Simulation summary

Q: What does DFT (r2SCAN) give for Pt2SnY (P6_3/mmc)?
A: The spin polarization of the current (negative for minority spin) is 0.00 %, the smallest unscreened plasma frequency for any polarisation direction is 3.25 eV, the intraband plasma frequency maximised over crystal directions is 5.37 eV, the resistivity scaling figure of merit ρ0 × λ is 14.7 10⁻¹⁶ Ω m², the ρλ along the best axis is 12.1 10⁻¹⁶ Ω m² and the product of bulk resistivity and mean free path along the least favourable axis is 25.9 10⁻¹⁶ Ω m².

Task: estimate the DFT (r2SCAN) result for Ni4Zn3Ge (I4/mmm).
Answer: spin polarization of the current (negative for minority spin) 0.00 %, smallest unscreened plasma frequency for any polarisation direction 5.30 eV, intraband plasma frequency maximised over crystal directions 7.46 eV, resistivity scaling figure of merit ρ0 × λ 8.8 10⁻¹⁶ Ω m², ρλ along the best axis 7.3 10⁻¹⁶ Ω m² and product of bulk resistivity and mean free path along the least favourable axis 9.9 10⁻¹⁶ Ω m²

Task: estimate the DFT (r2SCAN) result for AlTa3 (Cmcm).
Answer: spin polarization of the current (negative for minority spin) 0.00 %, smallest unscreened plasma frequency for any polarisation direction 2.61 eV, intraband plasma frequency maximised over crystal directions 3.22 eV, resistivity scaling figure of merit ρ0 × λ 23.4 10⁻¹⁶ Ω m², ρλ along the best axis 19.6 10⁻¹⁶ Ω m² and product of bulk resistivity and mean free path along the least favourable axis 27.3 10⁻¹⁶ Ω m²

Q: What does DFT (r2SCAN) give for B2TiW (Amm2)?
A: The spin polarization of the current (negative for minority spin) is 0.00 %, the smallest unscreened plasma frequency for any polarisation direction is 3.15 eV, the intraband plasma frequency maximised over crystal directions is 4.02 eV, the resistivity scaling figure of merit ρ0 × λ is 20.3 10⁻¹⁶ Ω m², the ρλ along the best axis is 17.5 10⁻¹⁶ Ω m² and the product of bulk resistivity and mean free path along the least favourable axis is 26.8 10⁻¹⁶ Ω m².